Computed values

crystal, case, functional, remark, result
GaEt3 adsorbed on bare RuAl(110), 1.00 intact molecules per nm², rev-vdW-DF2, "partly dissociated, with a bond stretched by over 18%; at best metastable, as a reacted form is lower in r2SCAN+rVV10", shortest bond from adsorbate Ga to surface Ru 2.56 Å
"GaCl3 adsorbed on Ru(0001), with a full layer of H in fcc hollows", "coverage 0.99 per nm², intact", r2SCAN+rVV10, -, shortest bond from adsorbate Ga to surface Ru 2.74 Å; largest change in d(Ga–Cl) from the free to the adsorbed molecule 0.076 Å